Relaxed structures from a DFT study of these cases:
- the reaction Ga(acnac)* + F* + Hacnac(g) → Ga(acnac)2* + HF(g) (acnac = 4-iminopent-2-en-2-olate) at a top Ga atom (originally bonded to 5 F) on GaF3(01-12) at its fivefold site
- the reaction Ga(acnac)2* + F* → Ga vacancy + GaF(acnac)2(g) (acnac = 4-iminopent-2-en-2-olate) at a top Ga atom (originally bonded to 5 F) on GaF3(01-12) at its fivefold site
- the reaction Ga* + 3 F* → Ga vacancy + GaF3(g) at a top Ga atom (originally bonded to 5 F) on GaF3(01-12) at its fivefold site
- the reaction Ga* + 3 F* + 2 Hacnac(g) → Ga vacancy + GaF(acnac)2(g) + 2 HF(g) (acnac = 4-iminopent-2-en-2-olate) at a top Ga atom (originally bonded to 5 F) on GaF3(01-12) at its fivefold site
- the vacancy left by removing a top Ga atom (originally bonded to 5 F) and 3 F on GaF3(01-12) at its fivefold site
- the etch reaction GaF3(s) + 2 Hacnac(g) → GaF(acnac)2(g) + 2 HF(g) (acnac = 4-iminopent-2-en-2-olate) of bulk GaF3 (R-3c)
- a top Ga atom (originally bonded to 5 F) carrying 1 acnac (the surface has 1 F fewer; acnac = 4-iminopent-2-en-2-olate) on GaF3(01-12) at its fivefold site
- a top Ga atom (originally bonded to 5 F) carrying 2 acnac (the surface has 2 F fewer; acnac = 4-iminopent-2-en-2-olate) on GaF3(01-12) at its fivefold site

They can include metastable forms and reference structures, such as a clean host or a free molecule. Learned potentials proposed many of the starting structures, and made any amorphous part.

A slab (C10F142Ga48H16N2O2), relaxed in r2SCAN+rVV10 with the first 56 atoms held:
220
Lattice="14.2072 0 0 0.9766 14.1736 0 0 0 30" pbc="T T F"
F 6.819 0.623 6
F 13.922 0.623 6
F 3.511 4.167 6.001
F 10.614 4.166 6
F 7.306 7.71 6
F 14.411 7.71 6
F 3.999 11.253 6
F 11.103 11.253 6
F 2.131 0.551 7.268
F 9.235 0.551 7.268
F 4.355 1.89 7.332
F 11.459 1.89 7.331
F 5.927 4.095 7.269
F 13.031 4.095 7.268
F 1.047 5.433 7.332
F 8.151 5.433 7.331
F 2.62 7.638 7.269
F 9.723 7.638 7.268
F 4.843 8.977 7.332
F 11.947 8.977 7.331
F 6.415 11.182 7.269
F 13.519 11.181 7.269
F 1.536 12.52 7.332
F 8.639 12.52 7.331
Ga 0.254 0.226 7.605
Ga 7.357 0.226 7.605
Ga 4.05 3.77 7.606
Ga 11.153 3.77 7.605
Ga 0.742 7.313 7.606
Ga 7.846 7.313 7.605
Ga 4.538 10.857 7.606
Ga 11.642 10.857 7.605
Ga 3.792 0.278 8.02
Ga 10.896 0.278 8.02
Ga 0.484 3.821 8.02
Ga 7.588 3.821 8.02
Ga 4.28 7.365 8.02
Ga 11.384 7.365 8.02
Ga 0.973 10.908 8.02
Ga 8.076 10.908 8.02
F 7.137 2.047 8.249
F 14.241 2.047 8.249
F 2.252 3.317 8.225
F 9.355 3.317 8.225
F 3.829 5.591 8.25
F 10.933 5.591 8.249
F 6.048 6.86 8.226
F 13.151 6.86 8.225
F 7.626 9.134 8.249
F 14.729 9.134 8.25
F 2.74 10.403 8.226
F 9.844 10.403 8.225
F 4.318 12.678 8.249
F 11.421 12.678 8.249
F 6.536 13.947 8.225
F 13.639 13.947 8.225
F 4.579 3.442 9.459
F 11.676 3.439 9.457
F 8.375 6.984 9.455
F 5.066 10.531 9.462
F 12.146 10.554 9.481
F 1.764 14.064 9.45
F 8.855 14.078 9.464
F 1.21 7.047 9.556
F 3.421 0.889 9.707
F 10.504 0.88 9.703
F 7.208 4.427 9.707
F 14.306 4.434 9.701
F 3.9 7.977 9.705
F 11.034 7.968 9.707
F 7.703 11.521 9.706
F 14.836 11.467 9.728
F 12.868 0.884 10.824
F 1.009 2.238 10.828
F 2.464 4.426 10.841
F 9.559 4.434 10.848
F 11.91 5.782 10.849
F 6.26 7.975 10.827
F 5.77 0.896 10.854
F 8.112 2.252 10.872
F 4.829 5.785 10.854
F 8.6 9.337 10.858
F 2.955 11.501 10.883
F 10.053 11.543 10.876
F 5.3 12.881 10.86
F 12.394 12.872 10.888
F 13.389 7.99 11.011
F 1.524 9.3 11.001
Ga 0.464 0.461 11.19
Ga 7.573 0.473 11.211
Ga 4.265 4.017 11.201
Ga 11.368 4.013 11.202
Ga 8.061 7.561 11.196
Ga 4.76 11.1 11.207
Ga 11.854 11.094 11.262
Ga 0.715 4.006 11.448
Ga 0.971 7.549 11.417
Ga 4.028 0.479 11.473
Ga 11.127 0.475 11.459
Ga 7.821 4.026 11.473
Ga 4.521 7.562 11.453
Ga 11.617 7.556 11.472
Ga 1.21 11.084 11.524
Ga 8.318 11.114 11.469
F 2.219 0.067 11.818
F 9.314 0.069 11.834
F 3.737 2.311 11.837
F 10.829 2.306 11.817
F 6.011 3.609 11.833
F 13.112 3.591 11.819
F 7.524 5.854 11.836
F 9.796 7.129 11.802
F 11.268 9.377 11.797
F 6.509 10.693 11.822
F 13.606 10.653 11.813
F 0.911 12.924 11.806
F 8.011 12.943 11.843
F 0.423 5.806 11.886
F 2.756 7.093 11.859
F 4.255 9.386 11.854
F 0.1 1.117 12.94
F 7.201 1.125 12.981
F 10.976 4.638 12.971
F 3.895 4.67 12.971
F 7.658 8.203 12.962
F 11.514 11.705 13.036
F 4.42 11.763 12.972
F 4.579 0.148 13.229
F 11.672 0.167 13.206
F 1.27 3.599 13.187
F 8.354 3.691 13.237
F 12.131 7.112 13.201
F 5.102 7.217 13.21
F 8.851 10.757 13.22
F 0.753 8.077 13.277
F 1.771 10.718 13.276
F 12.357 9.463 14.192
F 13.905 11.793 14.21
F 2.079 13.064 14.239
F 10.042 8.135 14.333
F 4.887 2.458 14.428
F 6.812 11.68 14.421
F 2.504 1.009 14.485
F 9.587 1.079 14.46
F 11.946 2.461 14.457
F 6.276 4.593 14.467
F 13.368 4.582 14.456
F 1.482 5.887 14.463
F 8.65 5.997 14.482
F 3.02 8.091 14.526
F 5.353 9.558 14.537
F 9.151 13.095 14.486
Ga 0.691 0.633 14.606
Ga 4.471 4.244 14.645
Ga 8.267 7.8 14.632
Ga 5.019 11.399 14.649
Ga 7.796 0.721 14.656
Ga 11.559 4.261 14.659
Ga 12.144 11.279 14.753
Ga 0.974 4.156 15.009
Ga 4.812 7.759 15.028
Ga 11.838 7.813 14.979
Ga 4.313 0.724 15.09
Ga 11.391 0.68 15.058
Ga 8.076 4.236 15.092
Ga 8.604 11.313 15.069
Ga 1.346 11.421 15.067
Ga 1.236 7.676 15.162
F 13.241 0.235 15.303
F 2.839 3.76 15.348
F 10.405 10.86 15.347
F 6.167 0.28 15.382
F 0.514 2.308 15.35
F 7.622 2.393 15.439
F 9.924 3.803 15.388
F 4.326 5.91 15.434
F 11.378 5.946 15.389
F 6.637 7.331 15.367
F 13.624 7.412 15.434
F 8.111 9.452 15.431
F 3.413 11.07 15.405
F 11.872 13.049 15.374
F 4.916 13.065 15.466
N 1.405 9.648 16.039
H 2.418 9.566 15.952
O 13.083 10.671 16.256
F 1.278 12.425 16.539
F 11.379 8.315 16.608
F 4.005 1.338 16.699
F 11.108 1.259 16.691
F 7.742 4.79 16.716
F 4.497 8.222 16.722
F 8.222 11.827 16.7
H 12.507 3.565 16.802
O 0.681 4.48 16.766
N 1.881 7.074 16.957
H 2.855 7.35 17.092
C 13.922 5.052 17.446
C 1.225 9.846 17.428
C 13.044 10.456 17.496
C 12.656 4.27 17.63
H 11.784 4.909 17.765
H 3.294 9.385 17.898
H 10.987 10.254 17.865
H 2.786 11.059 18.041
C 14.163 6.211 18.119
C 1.273 6.787 18.071
C 14.242 10.007 18.093
C 2.474 10.023 18.222
H 11.626 11.866 18.162
C 11.836 10.799 18.283
H 12.742 3.616 18.502
H 13.472 6.537 18.886
H 14.289 10.039 19.173
H 2.952 7.448 19.27
H 2.296 9.915 19.289
H 11.951 10.563 19.337
C 1.991 6.948 19.375
H 2.146 5.958 19.81
H 1.362 7.5 20.077

A slab (C10F142Ga48H16N2O2), relaxed in r2SCAN+rVV10 with the first 56 atoms held:
220
Lattice="14.2072 0 0 0.9766 14.1736 0 0 0 30" pbc="T T F"
F 6.819 0.623 6
F 13.922 0.623 6
F 3.511 4.167 6.001
F 10.614 4.166 6
F 7.306 7.71 6
F 14.411 7.71 6
F 3.999 11.253 6
F 11.103 11.253 6
F 2.131 0.551 7.268
F 9.235 0.551 7.268
F 4.355 1.89 7.332
F 11.459 1.89 7.331
F 5.927 4.095 7.269
F 13.031 4.095 7.268
F 1.047 5.433 7.332
F 8.151 5.433 7.331
F 2.62 7.638 7.269
F 9.723 7.638 7.268
F 4.843 8.977 7.332
F 11.947 8.977 7.331
F 6.415 11.182 7.269
F 13.519 11.181 7.269
F 1.536 12.52 7.332
F 8.639 12.52 7.331
Ga 0.254 0.226 7.605
Ga 7.357 0.226 7.605
Ga 4.05 3.77 7.606
Ga 11.153 3.77 7.605
Ga 0.742 7.313 7.606
Ga 7.846 7.313 7.605
Ga 4.538 10.857 7.606
Ga 11.642 10.857 7.605
Ga 3.792 0.278 8.02
Ga 10.896 0.278 8.02
Ga 0.484 3.821 8.02
Ga 7.588 3.821 8.02
Ga 4.28 7.365 8.02
Ga 11.384 7.365 8.02
Ga 0.973 10.908 8.02
Ga 8.076 10.908 8.02
F 7.137 2.047 8.249
F 14.241 2.047 8.249
F 2.252 3.317 8.225
F 9.355 3.317 8.225
F 3.829 5.591 8.25
F 10.933 5.591 8.249
F 6.048 6.86 8.226
F 13.151 6.86 8.225
F 7.626 9.134 8.249
F 14.729 9.134 8.25
F 2.74 10.403 8.226
F 9.844 10.403 8.225
F 4.318 12.678 8.249
F 11.421 12.678 8.249
F 6.536 13.947 8.225
F 13.639 13.947 8.225
F 4.582 3.438 9.46
F 11.648 3.475 9.497
F 1.222 7.034 9.527
F 8.371 6.995 9.457
F 5.064 10.532 9.462
F 12.164 10.537 9.465
F 1.758 14.052 9.452
F 8.857 14.075 9.464
F 3.413 0.886 9.707
F 10.511 0.876 9.706
F 7.226 4.438 9.704
F 14.323 4.426 9.7
F 3.903 7.964 9.71
F 11.036 7.976 9.71
F 7.696 11.518 9.706
F 14.794 11.484 9.716
F 12.872 0.873 10.844
F 1.039 2.213 10.825
F 2.477 4.415 10.847
F 6.246 7.975 10.835
F 2.943 11.5 10.837
F 5.77 0.889 10.855
F 8.117 2.249 10.857
F 9.585 4.446 10.918
F 4.828 5.781 10.852
F 11.925 5.789 10.919
F 13.38 7.993 10.945
F 8.601 9.346 10.867
F 10.045 11.531 10.854
F 5.289 12.875 10.864
F 12.395 12.876 10.865
F 1.484 9.302 11.007
Ga 0.471 0.46 11.192
Ga 7.577 0.478 11.21
Ga 4.277 4.013 11.208
Ga 8.052 7.565 11.202
Ga 4.744 11.092 11.209
Ga 11.849 11.103 11.211
Ga 11.389 4.011 11.298
Ga 0.729 3.983 11.447
Ga 0.951 7.52 11.361
Ga 4.025 0.475 11.465
Ga 11.127 0.477 11.469
Ga 7.83 4.03 11.463
Ga 4.514 7.547 11.478
Ga 11.618 7.568 11.479
Ga 1.197 11.1 11.475
Ga 8.303 11.116 11.474
F 2.219 0.05 11.826
F 9.315 0.058 11.837
F 3.746 2.302 11.844
F 10.82 2.283 11.844
F 13.148 3.518 11.787
F 6.022 3.596 11.817
F 7.519 5.857 11.828
F 2.731 7.091 11.834
F 9.802 7.139 11.79
F 4.23 9.38 11.838
F 11.309 9.407 11.833
F 6.495 10.702 11.829
F 0.916 12.935 11.828
F 8.011 12.946 11.837
F 0.418 5.782 11.855
F 13.591 10.71 11.857
F 7.628 8.225 12.944
F 0.094 1.085 12.967
F 7.208 1.122 12.985
F 3.936 4.675 12.982
F 4.373 11.758 12.973
F 11.46 11.765 12.978
F 11.138 4.575 13.088
F 4.578 0.128 13.222
F 11.65 0.109 13.229
F 1.296 3.576 13.171
F 8.347 3.666 13.208
F 5.057 7.156 13.238
F 12.211 7.3 13.222
F 0.647 7.967 13.209
F 1.783 10.845 13.218
F 8.831 10.795 13.241
F 10.016 8.244 14.169
F 2.48 1.021 14.426
F 11.999 2.421 14.418
F 13.49 4.643 14.352
F 8.64 6.033 14.42
F 3.016 8.13 14.43
F 5.344 9.544 14.37
F 13.852 11.769 14.444
F 9.58 1.039 14.545
F 4.912 2.44 14.453
F 6.311 4.615 14.451
F 1.606 5.915 14.475
F 6.748 11.673 14.48
F 9.113 13.107 14.489
Ga 0.676 0.702 14.646
Ga 8.274 7.833 14.611
F 12.43 9.605 14.558
F 2.057 13.073 14.579
Ga 7.763 0.736 14.677
Ga 4.508 4.256 14.663
Ga 4.942 11.322 14.652
Ga 12.051 11.411 14.661
Ga 11.693 4.278 14.894
Ga 1.002 4.184 14.998
Ga 8.132 4.258 15.039
Ga 1.208 7.652 15.032
Ga 11.749 7.828 15.006
Ga 4.282 0.688 15.053
Ga 11.415 0.738 15.06
Ga 4.759 7.79 15.06
Ga 1.434 11.303 15.051
Ga 8.551 11.332 15.096
F 2.835 3.658 15.213
F 11.169 6.053 15.235
F 0.842 9.522 15.207
F 9.903 3.735 15.275
F 6.633 7.349 15.32
F 13.257 0.23 15.372
F 6.126 0.263 15.392
F 0.497 2.356 15.43
F 7.589 2.407 15.439
F 8.122 9.476 15.441
F 3.309 10.865 15.382
F 10.413 10.969 15.383
F 4.792 13.009 15.418
F 11.909 13.072 15.467
O 4.26 5.885 15.671
O 13.517 7.238 15.755
F 10.993 8.387 16.51
F 3.918 1.255 16.673
F 11.201 1.303 16.725
N 12.238 4.001 16.726
F 0.907 4.666 16.696
F 7.84 4.823 16.681
F 4.701 8.533 16.667
F 1.1 11.643 16.746
F 8.204 11.874 16.721
H 4.509 3.41 16.843
N 1.92 7.89 16.864
H 12.085 3.019 16.966
C 4.106 5.53 16.987
C 13.312 7.195 17.113
H 1.61 8.835 17.074
H 5.937 4.454 17.184
H 13.721 9.318 17.179
C 4.868 4.31 17.37
C 12.714 4.688 17.717
C 12.962 6.111 17.848
C 2.685 7.466 17.818
C 13.425 8.51 17.846
C 3.389 6.216 17.894
H 12.452 8.765 18.262
H 4.725 4.063 18.42
H 14.14 8.445 18.667
H 12.725 2.886 18.904
H 3.501 5.851 18.907
H 12.914 6.381 18.899
H 2.339 9.286 18.928
C 13.002 3.935 18.985
C 2.849 8.329 19.033
H 14.073 4.009 19.19
H 3.912 8.507 19.197
H 12.471 4.385 19.825
H 2.461 7.805 19.911

A slab (C10F142Ga48H16N2O2), relaxed in r2SCAN+rVV10 with the first 56 atoms held:
220
Lattice="14.2072 0 0 0.9766 14.1736 0 0 0 30" pbc="T T F"
F 6.819 0.623 6
F 13.922 0.623 6
F 3.511 4.167 6.001
F 10.614 4.166 6
F 7.306 7.71 6
F 14.411 7.71 6
F 3.999 11.253 6
F 11.103 11.253 6
F 2.131 0.551 7.268
F 9.235 0.551 7.268
F 4.355 1.89 7.332
F 11.459 1.89 7.331
F 5.927 4.095 7.269
F 13.031 4.095 7.268
F 1.047 5.433 7.332
F 8.151 5.433 7.331
F 2.62 7.638 7.269
F 9.723 7.638 7.268
F 4.843 8.977 7.332
F 11.947 8.977 7.331
F 6.415 11.182 7.269
F 13.519 11.181 7.269
F 1.536 12.52 7.332
F 8.639 12.52 7.331
Ga 0.254 0.226 7.605
Ga 7.357 0.226 7.605
Ga 4.05 3.77 7.606
Ga 11.153 3.77 7.605
Ga 0.742 7.313 7.606
Ga 7.846 7.313 7.605
Ga 4.538 10.857 7.606
Ga 11.642 10.857 7.605
Ga 3.792 0.278 8.02
Ga 10.896 0.278 8.02
Ga 0.484 3.821 8.02
Ga 7.588 3.821 8.02
Ga 4.28 7.365 8.02
Ga 11.384 7.365 8.02
Ga 0.973 10.908 8.02
Ga 8.076 10.908 8.02
F 7.137 2.047 8.249
F 14.241 2.047 8.249
F 2.252 3.317 8.225
F 9.355 3.317 8.225
F 3.829 5.591 8.25
F 10.933 5.591 8.249
F 6.048 6.86 8.226
F 13.151 6.86 8.225
F 7.626 9.134 8.249
F 14.729 9.134 8.25
F 2.74 10.403 8.226
F 9.844 10.403 8.225
F 4.318 12.678 8.249
F 11.421 12.678 8.249
F 6.536 13.947 8.225
F 13.639 13.947 8.225
F 4.559 3.448 9.472
F 11.685 3.434 9.451
F 1.222 7.033 9.527
F 8.365 6.987 9.456
F 5.067 10.531 9.464
F 12.152 10.562 9.48
F 1.763 14.068 9.456
F 8.857 14.073 9.463
F 3.416 0.882 9.711
F 10.513 0.877 9.709
F 7.193 4.441 9.693
F 14.306 4.437 9.698
F 3.921 7.94 9.726
F 11.047 7.947 9.715
F 7.707 11.52 9.707
F 14.823 11.503 9.713
F 12.872 0.886 10.844
F 1.01 2.24 10.838
F 8.114 2.241 10.84
F 9.562 4.424 10.805
F 2.963 11.513 10.847
F 5.766 0.889 10.856
F 2.462 4.426 10.871
F 4.821 5.77 10.905
F 11.927 5.777 10.869
F 6.25 7.953 10.864
F 8.6 9.334 10.859
F 10.058 11.547 10.887
F 5.295 12.878 10.88
F 12.402 12.879 10.891
F 13.377 7.989 10.973
F 1.518 9.31 10.96
Ga 0.468 0.467 11.195
Ga 7.573 0.469 11.209
Ga 4.263 4.007 11.234
Ga 11.363 4.012 11.19
Ga 8.062 7.555 11.204
Ga 4.758 11.088 11.216
Ga 11.859 11.095 11.262
Ga 0.705 4.012 11.443
Ga 7.819 4.017 11.435
Ga 0.96 7.552 11.351
Ga 4.027 0.475 11.476
Ga 11.128 0.474 11.473
Ga 4.519 7.543 11.516
Ga 11.623 7.548 11.509
Ga 1.216 11.101 11.478
Ga 8.317 11.11 11.47
F 2.216 0.071 11.837
F 9.315 0.075 11.846
F 10.832 2.307 11.824
F 6.019 3.566 11.795
F 13.106 3.582 11.811
F 7.537 5.834 11.832
F 9.805 7.098 11.776
F 11.267 9.376 11.777
F 6.507 10.69 11.823
F 13.623 10.664 11.808
F 0.926 12.937 11.829
F 8.008 12.944 11.837
F 3.731 2.301 11.856
F 0.412 5.816 11.86
F 2.725 7.103 11.858
F 4.241 9.375 11.853
F 0.094 1.122 12.96
F 7.201 1.136 12.977
F 3.892 4.639 13.031
F 10.951 4.638 12.957
F 7.66 8.197 12.957
F 4.418 11.747 12.985
F 11.562 11.731 13.03
F 4.577 0.173 13.245
F 11.671 0.188 13.236
F 1.248 3.613 13.187
F 8.43 3.648 13.165
F 12.181 7.108 13.247
F 0.648 8.11 13.189
F 1.846 10.797 13.204
F 8.834 10.772 13.222
F 5.059 7.14 13.282
F 10.073 8.144 14.148
F 12.336 9.465 14.098
F 6.319 4.577 14.218
F 13.959 11.742 14.281
F 13.332 4.571 14.392
F 1.357 5.971 14.429
F 8.692 6.016 14.444
F 3.016 8.052 14.449
F 5.329 9.5 14.438
F 2.119 13.119 14.428
F 9.118 13.109 14.45
F 2.493 1.084 14.475
F 9.577 1.059 14.524
F 11.921 2.462 14.53
F 6.784 11.633 14.501
Ga 0.687 0.717 14.633
F 4.849 2.483 14.576
Ga 11.519 4.259 14.642
Ga 8.335 7.841 14.621
Ga 7.772 0.728 14.66
Ga 4.492 4.293 14.726
Ga 4.983 11.297 14.665
Ga 12.189 11.264 14.745
Ga 0.937 4.202 14.985
Ga 8.06 4.256 14.954
Ga 1.176 7.786 15
Ga 11.823 7.897 15.036
Ga 1.485 11.389 15.012
Ga 4.281 0.681 15.098
Ga 11.393 0.662 15.098
Ga 4.752 7.721 15.148
Ga 8.615 11.329 15.084
F 2.763 3.851 15.346
F 10.428 10.898 15.298
F 13.27 0.24 15.355
F 6.142 0.29 15.402
F 0.492 2.372 15.409
F 7.594 2.426 15.397
F 9.871 3.818 15.381
F 11.409 5.897 15.441
F 6.699 7.406 15.358
F 8.187 9.475 15.448
F 1.086 9.595 15.422
F 3.343 10.926 15.399
F 4.835 13.005 15.412
F 11.94 13.017 15.403
N 4.717 5.769 15.978
H 13.579 6.458 15.958
N 13.583 7.481 15.985
H 5.744 5.697 16.066
O 12.864 10.356 16.257
F 7.553 4.875 16.538
F 10.884 8.25 16.504
F 0.48 4.688 16.622
O 2.119 7.225 16.608
F 3.921 1.202 16.736
F 11.108 1.184 16.746
F 4.603 8.544 16.721
F 8.281 11.902 16.705
F 1.159 11.953 16.653
H 4.496 3.314 17.317
C 4.296 5.438 17.329
C 13.529 7.779 17.383
C 13.123 10.275 17.475
H 5.984 4.173 17.738
C 2.724 7.336 17.689
H 12.784 12.352 17.818
C 4.9 4.182 17.858
H 12.689 5.932 17.978
C 13.459 8.998 18.002
C 3.512 6.202 18.11
H 2.156 9.355 18.051
H 14.416 5.986 18.168
C 13.513 6.587 18.278
C 12.995 11.446 18.38
C 2.539 8.496 18.597
H 4.646 4.038 18.906
H 13.919 11.575 18.947
H 3.483 8.739 19.082
H 13.509 8.96 19.083
H 12.188 11.259 19.094
H 3.465 5.947 19.162
H 13.366 6.875 19.315
H 1.821 8.216 19.375
